Simulation summary

| Formula | System | Functional | Remark | Result |
|---|---|---|---|---|
| fluorine grain-boundary diffusion along the CSL Σ5 (210)[001] symmetric tilt boundary in face-centred cubic aluminum | - | r2SCAN | this method missed its lab check | E$_{segr}$ vs the solute in its ground-state site in bulk Al (<0 = bound) -0.78 eV |
| amorphous indium zinc oxide with an atomic In:Zn ratio of 1:3 | O atom (bonded to 1 In and 3 Zn; 2.65 Å from the defect) at an O vacancy holding two H (charge 0; as two H on metals; the missing O was bonded to 3 In and 1 Zn; nearest metals In at 2.1 Å, Zn at 2.1 Å, In at 2.2 Å, In at 2.6 Å and Zn at 2.9 Å) | r2SCAN | not checked against measurements; a learned potential made the glass; with the core hole its sign may differ | initial-state O 1s core-level shift (CLS) from the mean O binding energy in the defect-free film 0.12 eV; change in the atom's initial-state O 1s binding energy on introducing the defect 0.10 eV |
| 0.25 ML O(fcc)/Ir(111)-(2×2) | C atom (in C14H17Ru; bonded to 3 C and Ru; one of 2 alike) of the adsorbed product of the step Ru(EtCp)2 → C14H17Ru* + H* (Ru(EtCp)2 dissociates at a C-H bond of an ethyl's CH3), at a coverage of 0.98/nm² | r2SCAN on r2SCAN+rVV10 geometries | the product may have lower forms | Q$_{Bader}$ of C (ground state) -0.13 e; Bader charge on C in the core-hole state, including the charge of the hole -1.18 e; number of electrons gained by the adsorbate on core-hole formation from Bader analysis, which overestimates the charge transfer 0.47 |
| amorphous SiO2 with 4.1 OH per nm² | band of the wag of CH2 bonded to C and N (2 modes per cell) at the reacting site after the step O-H* + O-Hf(NEtMe)3* → (O)2Hf(NEtMe)2* + HNEtMe (earlier: Hf(NEtMe)4 binds at O-H and loses NEtMe as HNEtMe), 1.5 nm² cell | PBEsol | not checked against measurements; one small patch, and a learned potential made the glass; the product may have lower forms | surface-normal component of the infrared intensity per cell 10 km/mol |
| H interstitial in an amorphous Ga-Zn mixed oxide (Ga:Zn = 1:2 by moles of metal) | charge -1 (hydroxyl), O–Ga bond lengths 1.89 and 2.05 Å, H to next O 1.64 Å | r2SCAN | a learned potential made the glass; this method's wavenumbers just missed their lab check | O-H stretching mode frequency (harmonic) 2913 1/cm; d_O-H 1.008 angstrom; QTAIM charge of H 0.63 e |
| chlorine incorporated in place of oxygen in an amorphous oxide of In, Ga and Zn in the atomic ratio 4:1:1 | charge +1, as a chloride ion, with Cl bonded to In at 2.49 Å, In at 2.64 Å, In at 2.72 Å, In at 2.85 Å | r2SCAN | a learned potential made the glass | wavenumber of the highest harmonic normal mode of the defect in a frozen host 282 1/cm; Bader partial charge on that chlorine -0.64 e |
| gas-phase reaction TaF2(OH)3 → TaF(OH)3 + F | - | PBE0-D3(BJ) | - | bond dissociation enthalpy at 298 K 578.5 kJ/mol; molar reaction entropy Δ_rS_m at 298 K and 1 bar 168 J/(mol K) |
| gaseous TeHPh⁺ | doublet, cation of: hydrido(phenyl)tellurium | ωB97X-D3(BJ) | - | distance between the central Te atom and a coordinating H atom 1.655 angstrom; distance between the central Te atom and a coordinating C atom 2.024 angstrom; C–Te–H interatomic angle 95 deg |